DFT results

rhombohedral Zn5Hg2Se7 [R3m]; DFT-HSE06; formation energy -0.69 eV per atom